Calculated properties

Ac1 Cs1 Te4 Th2 [R-3m] was studied in DFT (r2SCAN), where its bulk modulus equals 43 GPa.